DFT results

near-interface N_O in an a-HfO2/a-InGa3Zn2O8 stack, 0.6 Å into the amorphous InGa3Zn2O8 from interface 1 by TASK (remark: one site in one model; includes a wider rearrangement of the stack; an unsure charge correction; the same calculation in HSE06 missed its lab check) → thermodynamic charge-state transition energy (+5/+3) measured from the valence band top of amorphous InGa3Zn2O8 1.71 eV